Calculations on the precursor complex for gas-phase conversion of SiCl3(CH2CH2CH3) and HOSiH2OSiH2OH into SiCl2(CH2CH2CH3)(OSiH2OSiH2OH) and HCl (singlet; second reactant: a molecular model of a pair of neighbouring silanols; surface modeled: silica) with r2SCAN-D4//ωB97X-D3(BJ) (remark: not checked against measurements) yield an enthalpy change from the free reactants at 298 K of -24.6 kJ/mol. With ωB97M-V//ωB97X-D3(BJ), we obtain for the product complex of the vapor-phase ligand redistribution GaF3 + SiH2Cl2 → GaHF2 + SiHCl2F (singlet spin state) (remark: not checked against measurements) an enthalpy change from the free reactants at 298 K of -132.7 kJ/mol.